DFT results

crystal	case	functional	remark	quadrupole coupling C_Q of ¹¹⁵In [MHz]
amorphous In-Zn oxide (In:Zn = 5:1)	In atom (bonded to 5 O; to 6 O without the defect; 2.28 Å from the defect) at an O vacancy (charge 0; the missing O was bonded to 4 In; nearest metals In at 1.9 Å, In at 1.9 Å, In at 2.3 Å, In at 2.4 Å and In at 3.8 Å)	LAK on r2SCAN geometries	such values missed their lab check, which had only other elements; a learned potential made the glass; it may ionize in a larger cell	268
a-In–Ga–Zn–O with cation ratio In:Ga:Zn = 3:1:1	In atom (bonded to 5 O and 1 H; to 5 O without the defect; 1.95 Å from the defect) at interstitial H (charge -1; as H on metal; nearest metals Zn at 1.9 Å, In at 1.9 Å, In at 2.1 Å, In at 3.1 Å and In at 3.2 Å)	LAK on r2SCAN geometries	such values missed their lab check, which had only other elements; a learned potential made the glass; usually not the lowest form at this charge; includes a lasting rearrangement of the glass	-230